Computed values

r2SCAN on HSE06 geometries run on α-quartz GeO2 (space group P3121), point defect N_O, charge 0, spin 1/2, about C1 symmetry, nucleus: O with 2 Ge at 1.74 Å, 2.96 Å from the atom with the most spin finished: quadrupole coupling eQVzz/h of ¹⁷O = -7.39 MHz, net spin on the atom (in its Voronoi cell) = 0.008 electrons
r2SCAN+rVV10 run on Cu (111), bare, tetrakis(ethylmethylamido)hafnium adsorbed on a full inhibitor layer of acetic acid (bound by AcOH → C2H3O2* + ½ H2; 6.7 per nm²), A = 1.48 nm² per cell (remark: not checked against measurements) finished: molecular adsorption energy (negative if bound) = -0.60 eV
ωB97M-V//ωB97X-D3(BJ) run on gas-phase dissociative ionization e⁻ + Si(NMe2)(OEt) → Si(NMe2)⁺ + OEt + 2 e⁻ (remark: not checked against measurements; a structure keeps a stray imaginary mode) finished: thermochemical threshold energy at 0 K = 10.82 eV
B2GP-PLYP-D3(BJ)//ωB97X-D3(BJ) run on the gas-phase ion-pair formation e⁻ + GeCl3(NH2) → GeCl3⁻ + NH2⁺ + e⁻ (remark: not checked against measurements) finished: thermochemical threshold energy at 0 K = 10.82 eV
r2SCAN-D4//ωB97X-D3(BJ) run on vapor-phase SnCl3(OSiH3) splitting into neutral SnCl3 and SiH3O fragments (remark: not checked against measurements) finished: bond dissociation energy at 0 K = 3.54 eV
RPBE//rev-vdW-DF2 run on reaction Ru(EtCp)(dmpd)* → Ru(cyclo[C(CHCH3)CHCHCHCH])(dmpd)* + H* on Ru(0001) precovered with 1.3 dmpd per nm², 1.59 nm² cell, dmpd: 2,4-dimethylpentadienyl (remark: the reactant is unbound in this method, so this means little) finished: activation barrier from the adsorbed reactant = 1.11 eV
optB88-vdW//rev-vdW-DF2 run on BH/Pt(111), in-plane cell area 1.29 nm² (remark: the surface itself rearranges) finished: mean formation energy per adsorbate (17.1 per nm², against BH3(g) and H2(g)) = -1.37 eV
r2SCAN+rVV10 run on pyridine adsorbed on Ir(111), with a quarter layer of O in fcc hollows (2×2), coverage 0.98 per nm², intact (remark: not checked against measurements; at best metastable, as a reacted form is lower in r2SCAN+rVV10) finished: adsorption energy (negative if bound) = -1.72 eV
DD-RSH-CAM run on HfZrO4 (space group P-1), W on Zr's site, an ordered alloy finished: zero phonon line (hole capture at charge +1) = 3.38 eV, relaxation energy (hole capture at charge +1) = 0.99 eV, mean phonon energy (hole capture at charge +1) = 80 meV, lower bound on the Huang Rhys factor (hole capture at charge +1) = 12.3, classical barrier to nonradiative capture (hole capture at charge +1) = 1.45 eV, emission peak if radiative (hole capture at charge +1) = 2.40 eV
PBEsol on r2SCAN+rVV10 geometries run on T-phase (P42/nmc) ZrO2 (110) film with 6 layers of metal ions and vacuum on both sides, hkl in the 3.6 × 3.6 × 5.2 Å cell setting, 2 HCl/26 Å² adsorbed on each face (remark: not checked against measurements; it may have no barrier to the lower form; only metastable) finished: surface energy (mean of both faces, relative to the crystal and free HCl at 0 K) = -0.02 J/m2, energy relative to the bulk monoclinic (P21/c) phase and free HCl at 0 K = 72.4 meV per cation, energy change from the bare film (per HCl taken up, negative if favorable) = -1.525 eV
binary-encounter-Bethe (BEB) theory on Hartree-Fock orbitals with an ωB97M-V threshold run on gaseous SnCl3(dmae), name: trichloro(2-dimethylaminoethoxo)tin (remark: not checked against measurements) finished: total electron-impact ionization cross section at 12 eV = 0.291 Å², total electron-impact ionization cross section at 15 eV = 2.51 Å², total electron-impact ionization cross section at 20 eV = 7.86 Å², total electron-impact ionization cross section at 30 eV = 16.1 Å², total electron-impact ionization cross section at 50 eV = 23.3 Å², total electron-impact ionization cross section at 70 eV = 25.0 Å²
r2SCAN+rVV10 run on hydrogen atom replacing sulfur in a free-standing 2H-MoS2 monolayer (remark: not checked against measurements) finished: formation energy when neutral (from H2 gas and α-S) = 2.61 eV
DFT (r2SCAN) run on Ta (space group Im-3m), slip by [001] on (110) finished: slip vector length = 3.305 Å
B2GP-PLYP-D3(BJ)//ωB97X-D3(BJ) run on gas-phase dissociative electron attachment e⁻ + MoCl5(NHMe) → MoCl5 + NHMe⁻ (remark: not checked against measurements) finished: thermochemical threshold energy at 0 K = 1.54 eV
r2SCAN+rVV10 run on one Cr atom on free-standing monolayer h-BN with a V_B + 3 O complex (single B vacancy, 3 rim atoms replaced by O) (remark: not checked against measurements; assumes that the spin changes freely) finished: barrier to pass through the sheet from where it lands = 2.47 eV
ωB97M-V//ωB97X-D3(BJ) run on gas-phase dissociative electron attachment e⁻ + TaEtCl4 → TaEtCl3⁻ + Cl (remark: not checked against measurements; a ground state's spin is unsure) finished: thermochemical threshold energy at 0 K = 2.34 eV
RPBE//r2SCAN+rVV10 run on hydroxylated wurtzite ZnO(0001), OH_br density = 5.6 nm⁻² (br = bridging), reaction O-H* + SnMe4 → O-SnMe3* + CH4 (first ligand exchange), A = 1.08 nm² per surface cell (remark: not checked against measurements; the polar slab has an unscreened field) finished: adsorption energy before reaction (negative if bound) = 0.75 eV, reaction energy (from the separated reactants to the separated products) = -0.03 eV, reaction energy (from the separated reactants to the separated products, at the best site found) = -0.25 eV, reaction energy (from the separated reactants to the adsorbed products, before desorption) = 0.30 eV, desorption energy of the gaseous product = -0.33 eV
ωB97M-V//ωB97X-D3(BJ) run on formation of the OH⁻ fragment ion from gas-phase Ta(OH)2⁻ by neutral loss of Ta(OH) (remark: not checked against measurements) finished: dissociation energy at 0 K = 4.53 eV
hybrid DFT (HSE06) run on zinc-blende InSb (space group F-43m), interstitial Cu, with the pure elements as reservoirs (remark: an unsure finite-size correction; a lower state may be missing; not checked against measurements) finished: formation energy with Fermi level in mid gap = 0.75 eV, most stable charge with Fermi level in mid gap = 1 e, formation energy with Fermi level at valence band top (charge +1) = 0.56 eV
LAK on r2SCAN geometries run on amorphous InGaZnO4, O atom (bonded to 1 In, 1 Ga and 1 Zn; to 2 In, 1 Ga and 1 Zn without the defect; 2.64 Å from the defect) at an O vacancy holding one H (charge +1; as H on metal; the missing O was bonded to 2 In and 1 Zn; nearest metals In at 2.0 Å, In at 2.2 Å, Zn at 2.6 Å, Ga at 3.4 Å and Ga at 3.6 Å) (remark: such values missed their lab check; a learned potential made the glass; includes a lasting rearrangement of the glass) finished: quadrupole coupling C_Q of ¹⁷O = 3.64 MHz
harmonic transition-state theory on r2SCAN+rVV10//rev-vdW-DF2 run on surface reaction CH3CH_ads → CH3C_ads + H_ads on IrAl(110), Al/Ir termination (remark: the same calculation in rev-vdW-DF2 missed its lab check on barriers) finished: log10 of the forward rate constant in s⁻¹ (200 °C) = 7.7, log10 of the forward rate constant in s⁻¹ (300 °C) = 8.7, log10 of the forward rate constant in s⁻¹ (400 °C) = 9.4, log10 of the backward rate constant in s⁻¹ (300 °C, per site at unit coverages) = 1.2
DFT (r2SCAN) run on interstitially incorporated Al in amorphous Zn2SiO4, total cell charge +3, mean over cells of the lowest-energy site (remark: a learned potential made the glass) finished: Bader charge of Al = 2.59 e, net spin moment = 0 μB
hybrid DFT (HSE06) run on polar orthorhombic (Pca2_1) ZrO2, Ga on 3.12% of cation sites, Sc on 3.12% of cation sites, compensating O vacancies on 1.56% of O sites, stress-free, Zr30GaScO63 SQS supercell, one configuration finished: mean static permittivity (at fixed strain) = 25.2, static permittivity along the long axis a (at fixed strain) = 21.0, static permittivity along b (at fixed strain) = 26.0, static permittivity along the polar axis c (at fixed strain) = 28.4
r2SCAN+rVV10 on r2SCAN geometries run on (2×1)-reconstructed Si(100) surface with one H per dimer atom, of which 1.7 per nm² are then replaced with Br, recoil ejection of Br from the surface, momentum imparted along the outward normal to the topmost atom, Br, held to the surface by 1 Br-Si bond, 1.18 nm² surface cell at 0 K (remark: the same calculation in r2SCAN missed its lab check on differences between elements' cohesive energies) finished: frozen-atom removal energy (to take neutral Br far away with every atom frozen) = 3.78 eV
HISS run on rutile TiO2, point defect Ag_Ti, total magnetic moment 0 μB for q = -1 and 1 μB for q = -2, metastable configuration at q = -2 (remark: the spin is unsure; depends on the cell's size) finished: mass-weighted displacement ΔQ between the charge states (-1/-2) = 2.95 amu^½ Å, largest displacement of an atom between the charge states (-1/-2) = 0.29 Å
optB88-vdW//r2SCAN+rVV10 run on unpassivated a-Al2O3 slab without adsorbates, MoCl5 adsorbed on a full inhibitor layer of (dimethylamino)trimethylsilane (bound by SiMe3(NMe2) → SiC4H12N* + CH3*; 0.9 per nm²), A = 1.11 nm² per cell (remark: not checked against measurements; includes a rearrangement of the surface; one patch of a glass that a learned potential made) finished: molecular adsorption energy (negative if bound) = -1.61 eV
r2SCAN+rVV10 run on rutile TiO2 with 2 Gd for Ti and 1 O vacancy in 16 formula units, lowest arrangement found, stress-free, space group P1 (remark: not checked against measurements; the rutile cell is partly reconstructed; the rutile cell can't hold a distortion that may lower it) finished: effective coordination number of Gd = 6.1, largest displacement of Gd from its ideal site = 0.38 Å, largest displacement of O from its ideal site = 0.46 Å
CCSD(T)//ωB97X-D3(BJ) run on gaseous Co(EtCp), name: (ethylcyclopentadienyl)cobalt (remark: not checked against measurements) finished: vertical electron affinity = 0.87 eV, adiabatic electron affinity = 0.84 eV, anion vertical detachment energy = 0.96 eV
ωB97M-V/SMD//B3LYP-D4 run on the aqueous reaction H2O + Y(OH)2(OHf(OH)3)(H2O) → Hf(OH)4 + Y(OH)3(H2O), undissociated molecules at 1 mol/L in pure water, no explicit solvent (remark: checked against only a few measurements) finished: Gibbs energy of reaction at 25 °C = 10.3 kJ/mol, electronic energy of reaction = 48.4 kJ/mol
hybrid DFT (HSE06) run on O vacancy near the interface of SiO2 on Si0.5Ge0.5(001) strained to Si, distance from interface 1 into Si0.5Ge0.5 = 0.3 Å, 2 bonds to Si (remark: one site in one model; shallow levels aren't counted) finished: stable charge across the gap of Si0.5Ge0.5 = 0.00 e
HISS run on oxygen vacancy with incorporated nitrogen near the interface between amorphous Al2O3 and the amorphous InGaZn4O7 beneath it, a-Al2O3 side of interface 1, d = 1.9 Å (remark: one site in one model; a lower structure may be missing; not checked against measurements) finished: binding energy (positive if bound) relative to a free N atom (Fermi level at the CBM of amorphous InGaZn4O7) = 4.05 eV
r2SCAN+rVV10 run on amorphous HfO2 with 6.7 OH/nm², full inhibitor layer of pyrrole (bound by pyrrole + OH* → C4H4N* + H2O), inhibitor coverage 3.3 nm⁻² (molecules), 1.19 nm² cell (remark: one patch of a glass that a learned potential made; the full layer is unfavourable at 200 °C and 100 Pa) finished: diameter of the widest opening once the most weakly held molecule is removed = 4.8 Å, fraction of the surface covered by the molecules' van der Waals spheres = 0.70, diameter of the widest opening = 3.3 Å, mean height of the molecules' top atoms above the surface = 2.9 Å